Simulation summary

* Al$_{4}$S$_{7}$Sr (space group Pmn2$_{1}$), at 300 K: DFT (r2SCAN) frequency ω at which the normalized cumulative κ$_{L}$ reaches 50% 74 cm-1, frequency ω at which the normalized cumulative κ$_{L}$ reaches 90% 361 cm-1